BaSr2TiSn2O9 (space group P3m1) was studied in rigid-ion Morse (force field) (remark: doubtful: the cell and its end members may not have kept one structure), where its ΔE_mix vs. P-3m1 Ba3TiSn2O9 and P-3m1 Sr3TiSn2O9 equals 2.358 meV/atom. Within r²SCAN, B3 MgSe ((001)-plane biaxial strain: +3%) is found to have an E_strained − E_unstrained of 6.286 meV/atom and an average in-plane stress (tensile positive) of 1.228 GPa. MnFe2In3 (space group Cmmm) was studied in HSE06, where its average volume per atom equals 18.1 Å³ per atom. NbTe2Cl2 (space group C2/m) was studied in r2SCAN+D3(BJ), where its calculated minimum direct band gap equals 0.339 eV. Within GFN1-xTB (tight binding), Pb6SSe5 (space group C2/m) ((100)-plane biaxial strain: -0.5%) is found to have an average volume per atom of 25.4 Å³ per atom. Ga2S2Te (space group I4_1md) was studied in GGA-PBEsol, where its E_form equals -0.57 eV/atom. Within r²SCAN, ScAlN2 (space group I41/amd) (-3% biaxial strain in the (110) plane) is found to have an E_strained − E_unstrained of 34.55 meV/atom and an average in-plane stress (tensile positive) of -19.01 GPa. Sc2GaAlN4 (space group P2/m) (+2% uniaxial strain along [100], other dimensions held) was studied in GW (G₀W₀@r2SCAN) (remark: doubtful: the step to a band edge, which was taken from another method's bands, may not hold here), where its calculated band-gap energy equals 2.42 eV. Within PET-OMAD-S (machine-learned potential), NaLiMgS2 (space group I-4m2) is found to have an E_form of -1.24 eV/atom. GeSi5 (space group Imm2) (at 2 gigapascals) was studied in r²SCAN, where its maximum distance from Ge to its first-shell neighbors equals 2.386 Å and its volume strain εV equals -2.028 %. YAP (YAlO3) was studied in r²SCAN, where its E_form equals -3.65 eV/atom. When it is measured, the formation enthalpy is -1813.4 kJ/mol, or -3.7589 eV/atom (perovskite, 298 K). Within HSE06, Ac2SeSBr2 (space group P-4m2) (+1.5% biaxial strain in (001), no Poisson relaxation) is found to have a calculated minimum direct band gap of 4.169 eV. PtNO2F6 (space group Cmmm) (at 3 gigapascals) was studied in r2SCAN+D3(BJ), where its wavenumber of the lowest-lying optical phonon at the Brillouin zone centre (negative if imaginary) equals -203.7 cm^-1. Within optB88-vdW, Sr2ScSbO6 (space group C2/m) is found to have an average volume per atom of 13.4 Å³ per atom. Within r²SCAN, Co2CuAl (space group Fm-3m) (remark: without LO-TO splitting) is found to have a highest optical phonon frequency at Γ of 348 cm^-1. Within SevenNet-0+D3(BJ) (machine-learned potential), ordered AuAlSe1.5Te0.5 (space group C2) (remark: doubtful: it relaxed to a cell whose proportions differ from the given one's by over 8%) is found to have an average volume per atom of 24.0 Å³ per atom.